Calculated properties

Calculations on the (111) MnRb2I6 surface in Fm-3m, No. 225 (d_slab = 6.4 Å) with mTASK yield a largest single-site spin moment (m_max) of 4.019 Bohr magnetons.
Calculations on BaSrLaFeO6 in F-43m with B1WC (remark: not the ground state) yield a largest single-site spin moment (m_max) of 2.691 Bohr magnetons.
Calculations on Cd6K6OCl17 in C2, No. 5 with DFT-PBEsol yield a largest single-site spin moment (m_max) of 0.795 Bohr magnetons.
With DFT-r2SCAN, we obtain for S on the F site (S_F) in cubic perovskite cesium strontium fluoride (site fraction 1/21) (remark: doubtful: two programs disagree under PBEsol) a largest single-site spin moment (m_max) of 0.786 Bohr magnetons.
Calculations on vanadium diselenide in Cmcm, No. 63 with r2SCAN+D3(BJ) yield a largest single-site spin moment (m_max) of 1.102 Bohr magnetons.
Calculations on CrMgCs2H6 in P-3m1, No. 164 with DFT-PBEsol yield a largest single-site spin moment (m_max) of 1.913 Bohr magnetons.
Calculations on a neutral O vacancy defect (Vac_O) (site 3 of 4) in ordered Sr0.5Ca0.5UO4 in P2/m, No. 10 (supercell size: 24 atoms) with DFT-PBEsol (remark: doubtful) yield a largest single-site spin moment (m_max) of 0.821 Bohr magnetons.
With DFT-r2SCAN, we obtain for the (010) surface of La2ZnIrO6 in P21/c (8.6 Å film) a largest single-site spin moment (m_max) of 0.519 Bohr magnetons.
With DFT-HSE06, we obtain for the (11-20) CoFe2 surface in P-6m2, No. 187 (d_slab = 3.6 Å) a largest single-site spin moment (m_max) of 3.319 Bohr magnetons.
With DFT-PBEsol, we obtain for a neutral Br vacancy in a sheet of YHBrI (36-atom cell) (remark: doubtful: differences from other cells or methods may come from unequal k-meshes, smearings or other settings) a largest single-site spin moment (m_max) of 0.058 Bohr magnetons.
Calculations on Mg15PTe16 in R3m, No. 160 with DFT (LDA) yield a largest single-site spin moment (m_max) of 0.254 Bohr magnetons.
With DFT-r2SCAN, we obtain for β1-potassium hexafluorouranate(IV) a largest single-site spin moment (m_max) of 1.699 Bohr magnetons.
Calculations on a nanosheet of NpSe3 in P21/m, No. 11 (layer count 1) with HSE06+D3(BJ) yield a largest single-site spin moment (m_max) of 3.092 Bohr magnetons.
With DFT-PBEsol, we obtain for Ag substituting for Mg in BaMgBiF in P4/nmm (1 in 8) a largest single-site spin moment (m_max) of 0.096 Bohr magnetons.
Calculations on a neutral H vacancy (site 3 of 3) in NaH3O2 in Pbca (48-atom cell) with DFT (LDA) (remark: doubtful: differences from other cells or methods may come from unequal k-meshes, smearings or other settings) yield a largest single-site spin moment (m_max) of 0.435 Bohr magnetons.
Calculations on the (100) surface of CrBO4 in I-4 (4.6 Å film) with MS1 yield a largest single-site spin moment (m_max) of 1.057 Bohr magnetons.
Calculations on a neutral O vacancy defect (Vac_O) in OsCs2O2F4 in C2/m, No. 12 (supercell size: 36 atoms) with DFT-PBEsol (remark: doubtful: differences from other cells or methods may come from unequal k-meshes, smearings or other settings) yield a largest single-site spin moment (m_max) of 0.807 Bohr magnetons.
Calculations on Sb on the Cd site (Sb_Cd) in ordered Mg0.5Cd0.25Zn0.25Te in I-42m, No. 121 (site fraction 1/4) with B3PW91 yield a largest single-site spin moment (m_max) of 0.430 Bohr magnetons.
With SOGGA, we obtain for GaCrSe3 in Cmc21, No. 36 a largest single-site spin moment (m_max) of 2.961 Bohr magnetons.
With DD-RSH-CAM, we obtain for Zr2Er2O7 in C2/m, No. 12 a largest single-site spin moment (m_max) of 2.951 Bohr magnetons.
With PBEsol+U, we obtain for PrSF in P4/nmm, No. 129 a largest single-site spin moment (m_max) of 1.916 Bohr magnetons.
Calculations on a (0001) film of MnAu3 (about 9 Å thick, with Pd for the outermost Au) with DFT-HSE06 yield a largest single-site spin moment (m_max) of 4.628 Bohr magnetons.
Calculations on the (110) MoZrO4 surface in I41/amd, No. 141 (d_slab = 7.0 Å) with TM yield a largest single-site spin moment (m_max) of 1.676 Bohr magnetons.
Calculations on the (100) CoLaSb2 surface in P4/nmm, No. 129 (d_slab = 6.5 Å) with WC yield a largest single-site spin moment (m_max) of 1.327 Bohr magnetons.
Calculations on Re substituting for Sn in rock-salt SnTe in Fm-3m (1 in 16) with DFT-PBEsol yield a largest single-site spin moment (m_max) of 0.605 Bohr magnetons.
Calculations on a neutral Ti vacancy defect (Vac_Ti) in PbTiO4 in I41md, No. 109 (supercell size: 24 atoms) with DD-RSH-CAM yield a largest single-site spin moment (m_max) of 0.725 Bohr magnetons.
Calculations on PtNiLa2O6 in C2/m, No. 12 with DFT-r2SCAN (remark: not the ground state) yield a largest single-site spin moment (m_max) of 1.618 Bohr magnetons.
Calculations on a nanosheet of Mn2GeI6 in P-31m, No. 162 (2-layer-thick film) with DFT-r2SCAN (remark: not the ground state) yield a largest single-site spin moment (m_max) of 4.632 Bohr magnetons.
Calculations on the (010) HNiOCl surface in R3m, No. 160 (d_slab = 9.7 Å) with DFT-HSE06 (remark: doubtful: the result may have an error that comes from the set-up or the analysis) yield a largest single-site spin moment (m_max) of 1.710 Bohr magnetons.
With DFT-HSE06, we obtain for NpOS in P4/nmm, No. 129 a largest single-site spin moment (m_max) of 2.706 Bohr magnetons.
Calculations on CuCa2F8 in C2/m, No. 12 with DFT-HSE06 yield a largest single-site spin moment (m_max) of 0.567 Bohr magnetons.
With DFT-PBEsol, we obtain for Sr2FeNbO6 in P21/c (remark: not the ground state) a largest single-site spin moment (m_max) of 3.897 Bohr magnetons.